Computed values

a-InGaZnO4 at a low density of 5.24 g/cm³, In atom (bonded to 4 O at 2.04 to 2.28 Å), pristine, quenched model 2 by r2SCAN with semicore states (remark: such values missed their lab check, which had only other elements; a learned potential made the glass) → indium-115 quadrupolar coupling C_Q -476 MHz